DFT results

At the r²SCAN+rVV10 level, K5BaNbP4 (space group Cc) shows an electron mass (along b) of 2.4 m_e, an electron mass (at 17° from the normal to the ab plane) of 3.0 m_e and an electron mass (at 17° from a) of 3.9 m_e.